DFT results

Formula & Symmetry & Method & Remark & Lowest Γ-point phonon frequency excluding acoustic modes (imaginary reported as negative) [cm⁻¹] \\
\hline
InBNSb & R3m & SevenNet-0 (machine-learned potential) & doubtful: it relaxed to a cell whose proportions differ from the given one's by over 8% & 65.02 \\